Calculated properties

## NiCo2HfSi5 [#156]
WC results
calculated electronic band gap: 0.00 eV